Simulation summary

* Fr₂Pu₃O₈(TeO₃)₂ in P1̄: r2SCAN+U volume 20.0 Å³/atom
* Cr₃Pd₁₂Au in P4/mmm: r²SCAN volume 14.9 Å³/atom